| compound | symmetry | system | method | remark | isotropic ¹¹B hyperfine coupling a [MHz] | axial ¹¹B hyperfine coupling b (A∥ = a + 2b) [MHz] |
|---|---|---|---|---|---|---|
| BN | #216 | C_B-V_B, charge 0, spin 1, about Cs symmetry, nucleus: B with 4 N at 1.51 to 1.58 Å, 1.51 Å from the atom with the most spin | r²SCAN on HSE06 geometries | in a test radical the isotropic part was over 25% off the all-electron value | -9.65 | 1.09 |